First-principles data

With DFT (PBEsol), we obtain for Al5Pd2Zr (#139) a density of states within about 0.2 eV of the Fermi level of 0.205 states/eV per atom, a shear modulus (Hill average) of 80.28 GPa, a Young's modulus (Hill average) of 199.4 GPa, an elastic constant C11 of 224.9 GPa, an elastic constant C12 of 64.80 GPa and an elastic constant C13 of 88.67 GPa.